We ran HSE06 (relaxed in HSE06) on oxygen interstitial in a-InGaZnO4 (at a site where it rests at charge 0 as a peroxide ion, with O bonded to Ga at 1.86 Å, and O bonded to Zn at 2.01 Å, In at 2.15 Å) (remark: a learned potential made the glass; not checked against measurements, and a related check on crystals missed; one site in one model; includes a lasting rearrangement of the glass) and found that its (0/2-) level relative to the valence band maximum is 1.47 eV.

When Ta on Hf's site next to interstitial H in monoclinic HfO2 in P21/c (net spin 1 μB at charge +1 and 0 μB at charge 0, in a metastable form at charge +1) is calculated with DD-r²SCAN (remark: one charge is never the lowest (negative U)), the (+/0) level relative to the valence band maximum is 3.42 eV and the (+/0) level's depth below the conduction band minimum is 3.16 eV.